Simulation summary

Formula, Case, Method, Remark, Migration barrier of the pair of substitutional Ta and a vacancy on Rh sites (along [-101]) [eV], Migration barrier of the pair of substitutional Ta and a vacancy on Rh sites (along [1-21]) [eV]
"Ta hopping along the Rh/TiN coincidence interface (Rh(111) ∥ TiN(111), N-terminated)", "matched at 16:13 surface cells, rotated by 13.9°, TiN strained by -0.4% and -0.4%", DFT (PBEsol), the same calculation in r2SCAN missed its lab check; an idealized interface, 2.50, 2.50